Computed values

When the band of the Si-O stretch of OH bonded to Si and Zr (one mode per cell) at the reacting site after the step O-SiMe3* + ZrCl4 → O-ZrCl3* + SiMe3Cl (earlier: SiMe3(NMe2) binds at O-H and loses NMe2 as HNMe2) on OH-terminated α-cristobalite SiO₂(101) with 4.9 single Si-OH groups per nm² (cell area 1.6 nm²) is calculated with PBEsol (remark: not checked against measurements; the product may have lower forms; less sure, as it couples to atoms that were held), the infrared intensity (per cell, field normal to the surface) is 21 km/mol.